{"formula": "β-trigermanium tetranitride", "sg": "P6₃/m, #176", "case": "(0001) facet, 4.6 Å slab", "xc": "DFT-PBE", "remark": "doubtful: it includes the strain energy of another functional's geometry", "specific surface energy [J/m^2]": 1.98}
{"formula": "ZrMoSe₂Te₂", "sg": "Pm, #6", "case": "Se_Te⁰ center (3-fold site), supercell size: 24 atoms", "xc": "rev-vdW-DF2", "density of states N(E) averaged over approximately E_F ± 0.4 eV [states/eV per atom]": 0.504}
{"formula": "WMo₃S₃Te₅", "sg": "P1, #1", "case": "Cl_S center (site 3 of 3), 1/6 substitution", "xc": "TPSS", "remark": "doubtful: it includes the strain energy of another functional's geometry", "substitution energy E_sub [eV]": 1.06}
{"formula": "ordered Zr₀.₇₅Ti₀.₂₅O₂", "sg": "I-42m, #121", "xc": "DFT-PBEsol", "remark": "doubtful: it includes the strain energy of another functional's geometry", "energy relative to the composition-weighted average of ZrO₂ and TiO₂ in their P42/nmc forms [meV/atom]": -25.76}
{"formula": "MoReS₄", "sg": "C2/m, #12", "xc": "DFT (LDA)", "remark": "doubtful: it includes the strain energy of another functional's geometry", "formation energy from the elements [eV atom⁻¹]": -0.78}
{"formula": "HfTiTa₂Si₈", "sg": "Cm, #8", "xc": "LAK", "remark": "doubtful: it includes the strain energy of another functional's geometry", "formation energy from the elements [eV atom⁻¹]": -0.28}
{"formula": "HfZr₂Se₆", "sg": "P-31m, #162", "case": "two-dimensional crystal, 1L", "xc": "PBE+D3(BJ)", "valence band maximum below the vacuum level [eV]": 5.50}
{"formula": "ordered Ta₀.₅Nb₀.₅Ru", "sg": "P4/mmm, #123", "case": "(110) facet, 4.3 Å slab", "xc": "DFT-PBE", "mean NN distance [Å]": 2.617, "extent of the slab's atomic coordinates along the surface normal [Å]": 2.126, "minimum nearest-neighbour distance [Å]": 2.605}
{"formula": "hafnium(IV) oxide (HfO₂)", "sg": "Pca2₁, #29", "case": "(100) facet, 10.4 Å slab", "xc": "DFT-PBE", "CBM depth below vacuum [eV]": 3.04, "measured": "HfO2 (phase not stated): electron affinity 2.5 eV"}
{"formula": "diarsenic tritelluride (As₂Te₃)", "case": "Se_As center (6-fold site) in a sheet, 1/12 substitution", "xc": "DFT-PBEsol", "work function Φ [eV]": 4.14}
{"formula": "Ga₂NP", "sg": "P3m1, #156", "xc": "DFT-PBE", "formation energy from the elements [eV atom⁻¹]": -0.18}
{"formula": "cadmium dichloride (CdCl₂)", "sg": "R-3m, #166", "case": "two-dimensional crystal, 2L", "xc": "PBEsol+D3(BJ)", "CBM depth below vacuum [eV]": 4.35}
{"formula": "CsOs₂O₆", "sg": "I4₁/amd, #141", "case": "H_O center, 1/24 substitution", "xc": "DFT (r2SCAN)", "remark": "doubtful: the average over energy may be far from the value at the Fermi level itself, and can even change the other way", "density of states N(E) averaged over approximately E_F ± 0.4 eV [states/eV per atom]": 0.533}
{"formula": "Nb₂SiC", "sg": "P4/mmm, #123", "xc": "DFT-PBE", "mean atomic volume [Å³ per atom]": 14.2}
{"formula": "cubic aluminum monophosphide", "case": "(110) facet, 15.5 Å slab", "xc": "revPBE+D3(BJ)", "valence band maximum below the vacuum level [eV]": 5.76}
{"formula": "Bi3SbTe6", "case": "sheet", "xc": "DFT-PBE", "CBM depth below vacuum [eV]": 4.46}
{"formula": "fluorite-type nickel disilicide", "case": "(111) facet, 9.4 Å slab", "xc": "DFT-PBEsol", "density of states N(E) averaged over approximately E_F ± 0.2 eV [states/eV per atom]": 0.359}
{"formula": "MnVN2", "sg": "R-3m", "case": "(11-20) surface, 4.3 Å film", "xc": "DFT-PBE", "density of states N(E) averaged over approximately E_F ± 0.2 eV [states/eV per atom]": 0.610, "spin polarization around the Fermi energy [%]": 2.14}
{"formula": "CrNbS4", "sg": "Cm", "case": "sheet, 2 layers", "xc": "PBE+D3(BJ)", "net magnetization [Bohr magnetons per atom]": 0.13}
{"formula": "Fe3Ni2", "sg": "R-3m", "case": "(0001) surface, 4.0 Å film", "xc": "vdW-DF2", "density of states N(E) averaged over approximately E_F ± 0.2 eV [states/eV per atom]": 1.125, "spin polarization around the Fermi energy [%]": -69.95, "largest atomic spin magnetic moment [Bohr magnetons]": 2.726}
{"formula": "YPt₂Si₂", "sg": "P4/nmm, #129", "case": "(100) facet, 6.3 Å slab", "xc": "DFT-PBE", "work function Φ [eV]": 4.37}
{"formula": "dibarium nitride (Ba₂N)", "sg": "R-3m, #166", "xc": "r2SCAN+D3(BJ)", "density of states N(E) averaged over approximately E_F ± 0.2 eV [states/eV per atom]": 0.556, "⟨v_F⟩ [10⁵ m/s]": 3.010}
{"formula": "Cd2AlIn3O8", "sg": "R-3m", "xc": "MACE-MPA-0 (machine-learned potential)", "bulk modulus [GPa]": 133}
{"formula": "ordered Sn₀.₂Si₀.₈C", "sg": "Cm, #8", "case": "V_C⁰ center (site 4 of 5), pure-element reservoirs, 30-atom supercell", "xc": "SevenNet-l3i5 (machine-learned potential)", "defect formation enthalpy ΔH_f [eV]": 3.04}